compound & symmetry & case & theory & remark & result \\
\hline
strontium chromium oxide (SrCrO$_2$) & P4/mmm, No. 123 & +2% (100) biaxial strain & vdW-DF2 & - & largest spin moment on one atom 3.152 μB \\
AgAuSn & F-43m & - & PBEsol & doubtful: two programs disagree under PBEsol & refractive index at 193 nm 0.918 \\
lead cadmium selenide (Pb$_3$CdSe$_4$) & I4/mmm, No. 139 & pressurized to 8 GPa & GFN1-xTB (tight binding) & - & volume 23.6 Å³/atom \\
Gd2CN2O2 & P-3m1 & - & HSE06 & - & calculated band gap 4.94 eV \\